1. Sr2Au4ZnSi3 (space group C222): DFT-r2SCAN length of lattice vector a 6.243 Å, b 6.265 Å, c-axis length 10.28 Å
2. Sc3Ga (space group P63/mmc): DFT-r2SCAN length of lattice vector a 6.242 Å, c-axis length 4.978 Å, ρ 4.045 g/cc, mean nearest-neighbour distance 3.017 Å, minimum nearest-neighbour distance 3.011 Å
3. Sr2Pd5Au5 (space group Pmmm): DFT-r2SCAN length of lattice vector a 4.476 Å, b 5.539 Å, c-axis length 9.648 Å
4. In6Mg5Sr (space group Cmmm): DFT-r2SCAN length of lattice vector a 4.713 Å, b 14.11 Å, c-axis length 8.803 Å, ρ 5.093 g/cc, mean nearest-neighbour distance 3.106 Å, minimum nearest-neighbour distance 3.063 Å
5. HfScSb (space group P4/nmm), substitutional Ge impurity at the Sb site, 1 in 8: DFT-r2SCAN length of lattice vector a 4.187 Å, c-axis length 7.725 Å, doped-site bond distance d_avg, averaged over the 9 nearest neighbours 2.903 Å, volumetric strain based on volume per atom -1.188 %
6. TiZr2CN2 (space group P3m1), substitutional Sn impurity at the Zr site (next to 3 C and 3 N), 1 in 8: DFT-r2SCAN length of lattice vector a 3.201 Å, c-axis length 7.845 Å, doped-site bond distance d_avg, averaged over the 6 nearest neighbours 2.312 Å, volumetric strain based on volume per atom 0.405 %
7. TlSe-type InGaTe2 (space group I4/mcm), Au substituting for In, 25% Au: DFT-r2SCAN length of lattice vector a 8.264 Å, c-axis length 6.820 Å, doped-site bond distance d_avg, averaged over the 10 nearest neighbours 3.400 Å, volumetric strain based on volume per atom -5.798 %
8. AlCuNiTi (space group Imm2): DFT-r2SCAN length of lattice vector a 4.179 Å, b 4.179 Å, c-axis length 5.906 Å, ρ 6.346 g/cc, mean nearest-neighbour distance 2.558 Å, mean interatomic distance between titanium and its 8 nearest neighbouring atoms 2.559 Å